## tetragonal BaSnN₂ in P4/nmm
r2SCANh results
volume per atom: 17.7 Å³/atom

## cubic TaRhNi₄ in F4̄3m, biaxial ε_∥ = +1.5%, (001) plane
SevenNet-0 (machine-learned potential) results
volume per atom: 12.4 Å³/atom